{"formula": "parallel bilayer of HfSe2 on ZrSe2 in AbC CaB stacking", "case": "registry given bottom first, anions in caps, strained to a shared lattice constant a", "xc": "r²SCAN+rVV10", "remark": "not checked against measurements", "energy relative to AbC AbC stacking [meV per unit cell]": 83.52, "interlayer spacing between the facing atomic planes [Å]": 3.706, "electrostatic potential step (vacuum above minus below) [mV]": 36.8}
{"formula": "a parallel bilayer of PtS2 midway between AbC AbC and AbC BcA stacking", "case": "sites lettered from the bottom, anions in capitals", "xc": "optB86b-vdW", "remark": "not checked against measurements; sensitive to the choice of valence shells", "energy relative to AbC AbC stacking [meV per unit cell]": 50.59, "interlayer spacing between the facing atomic planes [Å]": 2.993}